Simulation summary

Compound, Space group, Case, Functional, Remark, Result
diffusion of the pair of substitutional P and a vacancy on Rh sites in bulk CsCl-type RhAl, -, -, RPBE, not checked against measurements, energy barrier for migration 3.10 eV
niobium diboride, "P6/mmm, #191", interstitial Ir diffusion, r2SCAN, not checked against measurements; the ideal crystal is unstable in this method, "in-plane migration barrier, (001) plane 4.36 eV; E_m (3D), upper bound 4.65 eV; solution energy at the highest saddle point, relative to bulk Ir 10.66 eV; ΔE (true interstitial − most stable form, on a host atom's site) 4.25 eV; interstitial migration energy E_m along a path that never takes a substitutional site 0.18 eV"